[DFT-PBE] TaN (P-62m): electronic density of states near the Fermi level (within about 0.2 eV) = 0.099 states/eV per atom, G_Hill = 182.0 GPa, VRH-averaged elastic modulus E = 456.0 GPa, elastic stiffness c11 = 523.9 GPa, elastic stiffness c12 = 207.7 GPa, elastic stiffness c13 = 163.2 GPa [measured: Young's modulus = 575.65 GPa (ε, 293 K)]
[DFT-PBEsol] Cu4NaSe3 (P4/mmm): electronic density of states near the Fermi level (within about 0.2 eV) = 0.353 states/eV per atom, elastic stiffness c11 = 77.42 GPa, elastic stiffness c12 = 29.53 GPa, elastic stiffness c13 = 46.17 GPa, elastic stiffness c33 = 70.55 GPa, elastic stiffness c44 = -2.35 GPa
[DFT (LDA)] Cu3Co3La2 (Pmmm), (001) in-plane biaxial strain of -1.2% (remark: doubtful): electronic density of states near the Fermi level (within about 0.2 eV) = 0.587 states/eV per atom, average of the two in-plane principal stresses (tension taken as positive) = -2.147 GPa
[DFT (r2SCAN)] Mo2AsP (P-6m2): electronic density of states near the Fermi level (within about 0.2 eV) = 0.413 states/eV per atom, average vF = 5.874 10⁵ m/s